First-principles data

At the PET-OMat-S (machine-learned potential) level, a neutral Sn-on-Pt antisite in fluorite-type PtSn2 [Fm-3m] (24-atom cell, Sn-rich) shows an E_f of 0.81 eV.

At the HSE06 level, SnGe3Se4 [P21/m, no. 11] shows a computed E_g^dir of 0.987 eV.

At the r²SCAN level, Mg3CdF8 [P2/m, no. 10] shows an a of 4.711 Å, a unit-cell parameter b of 3.122 Å and a cell length c of 9.656 Å.

According to PBE, bismuth oxyselenide (101) [I4/mmm, no. 139] (thickness t = 11.1 Å) (remark: doubtful: it includes the strain energy of another functional's geometry) has a surface energy σ of 0.46 J/m^2.